Simulation summary

Calculations on Mo at the Σ = 9 (114)[1-10] symmetric tilt grain boundary in bcc W (solute in place of W, solute density per area 1.17 nm⁻²) with PBEsol + SOC + Landauer transport (remark: the same calculation in r2SCAN missed its lab check on pure metals' clean boundaries; may not be converged) yield an added area-specific resistance vs. the undoped boundary of -0.020 fΩ m², an area-specific resistance of 1.58 fΩ m², a mean electron reflection probability of 56.0 % and a ballistic Landauer conductance per unit area of 0.3546 ×10¹⁵ S/m².